compound; symmetry; system; theory; remark; result
h-BN; P63/mmc; N on B's site, at the measured lattice, charge +1, spin 1/2, about D3h symmetry, nucleus: N with 3 N at 1.38 Å, part of the defect and with the most spin; r²SCAN on HSE06 geometries; -; "e²Qq/h (¹⁴N) -6.16 MHz; ∫(ρ↑ − ρ↓) dV over the atom's Voronoi cell 0.453 electrons"
A-type lanthanum(III) oxide; -; N_O-Va_La complex, charge -3, spin 1/2, on the O site with 6 La at a mean 2.73 Å, about C1 symmetry, nucleus: N with 5 La at 2.42 to 2.77 Å, part of the defect and with the most spin; r²SCAN on HSE06 geometries; -; "e²Qq/h (¹⁴N) 5.72 MHz; ∫(ρ↑ − ρ↓) dV over the atom's Voronoi cell 0.883 electrons"
2H-aluminum nitride; -; Si_Al-Y_Al complex, charge 0, spin 1/2, about C1 symmetry, nucleus: N with 1 Si at 1.82 Å and 3 Al at 1.90 to 1.93 Å, 1.82 Å from the atom with the most spin; r²SCAN on HSE06 geometries; -; "e²Qq/h (¹⁴N) 1.04 MHz; ∫(ρ↑ − ρ↓) dV over the atom's Voronoi cell 0.062 electrons"
wurtzite GaN; P63mc; Cd on Ga's site next to Sc on Ga's site, charge 0, spin 1/2, about Cs symmetry, nucleus: N with 3 Ga at 1.95 Å and 1 Cd at 2.28 Å, with the most spin; r²SCAN on HSE06 geometries; -; "e²Qq/h (¹⁴N) 2.34 MHz; ∫(ρ↑ − ρ↓) dV over the atom's Voronoi cell 0.415 electrons"
m-zirconium oxide; -; Mg_Zr-N_O complex, charge +2, spin 1/2, on the O site with 3 Zr at a mean 2.09 Å, about C1 symmetry, nucleus: N with 2 O at 1.31 to 1.36 Å, 1 Mg at 2.03 Å and 1 Zr at 2.63 Å, part of the defect and with the most spin; r²SCAN on HSE06 geometries; -; "e²Qq/h (¹⁴N) 4.82 MHz; ∫(ρ↑ − ρ↓) dV over the atom's Voronoi cell 0.536 electrons"
rutile GeO2; P42/mnm; As on Ge's site next to N on O's site, charge +1, spin 1/2, about Cs symmetry, nucleus: N with 1 As at 1.88 Å and 2 Ge at 1.93 to 1.97 Å, part of the defect and with the most spin; r²SCAN on HSE06 geometries; -; "e²Qq/h (¹⁴N) 3.03 MHz; ∫(ρ↑ − ρ↓) dV over the atom's Voronoi cell 0.863 electrons"
alpha-quartz silicon dioxide; #154; N_O-Zr_Si complex, charge +2, spin 1/2, about C1 symmetry, nucleus: N with 1 O at 1.32 Å, 1 Si at 1.79 Å and 1 Zr at 2.17 Å, part of the defect and with the most spin; r²SCAN on HSE06 geometries; -; "e²Qq/h (¹⁴N) -5.64 MHz; ∫(ρ↑ − ρ↓) dV over the atom's Voronoi cell 0.605 electrons"
m-hafnium dioxide; -; Sn_Hf-N_i complex, charge 0, spin 1/2, about C1 symmetry, nucleus: N with 1 O at 1.32 Å, 1 Sn at 2.09 Å and 2 Hf at 2.25 to 2.41 Å, part of the defect and with the most spin; HSE06; the sign means little, as η is near 1; "e²Qq/h (¹⁴N) 3.92 MHz; quadrupole asymmetry parameter 0.96"